CTe2 (space group Cmce), at 3 GPa
functional: r2SCAN+D3(BJ)
unit cell dimension a: 6.164 angstrom
unit-cell edge length b: 5.885 angstrom
lattice parameter c: 8.835 angstrom
ρ$_{calc}$: 5.538 g/cm^3
average nearest-neighbor distance: 1.913 angstrom
Te-site bond distance averaged over the first neighbor shell: 1.913 angstrom

La$_2$LuO$_9$Y$_3$ (space group P3m1, No. 156), -3.6% uniaxial strain along [0001]
functional: r2SCAN
unit cell dimension a: 3.778 angstrom
lattice parameter c: 17.13 angstrom
ρ$_{calc}$: 6.773 g/cm^3
average nearest-neighbor distance: 2.313 angstrom
shortest center-to-vertex distance in the O coordination polyhedron: 2.181 angstrom
d$_{max}$ from O to its first coordination shell: 3.121 angstrom